| compound | space group | system | theory | result |
|---|---|---|---|---|
| Mg2HfZrO6 | P4/mmm, #123 | - | SevenNet-l3i5+D3(BJ) (machine-learned potential) | lowest zone-centre optic mode frequency (negative when imaginary) -286.7 cm^-1 |
| PbZnSSe | R3m, #160 | - | GLLB-SC | theoretical electronic band gap 1.86 eV |
| Cd3SSeTe | Cm, #8 | ordered Cm structure with 57% unlike-atom pairs | PBE | ρ_calc 5.227 g/cm3; average nearest-neighbor distance ⟨dNN⟩ 2.639 Å; a-axis length 7.648 Å; unit cell dimension b 13.27 Å; unit-cell parameter c 7.645 Å; lattice angle β of the conventional cell 109.4 degrees |
| Gd2AgSiP | Cmc21, #36 | - | PBE+U | formation enthalpy -0.80 eV per atom |